Computed values

single gas-phase pair of neutral In and Bi atoms, lowest electronic state found, spin-unrestricted; scalar-relativistic r2SCAN; net number of unpaired spins at a separation of 1.1 Å 0.00; net number of unpaired spins at a separation of 1.2 Å 0.00; net number of unpaired spins at a separation of 1.3 Å 0.00; net number of unpaired spins at a separation of 1.4 Å 0.00; net number of unpaired spins at a separation of 1.5 Å 0.00; net number of unpaired spins at a separation of 1.6 Å 0.00